Calculated properties

ordered Ta0.25Nb0.75As0.5P0.5 (P1), Mo at the Nb position (next to 2 As and 4 P), 1 in 9 by PET-OMat-S (machine-learned potential) => energy of substitution 0.9 eV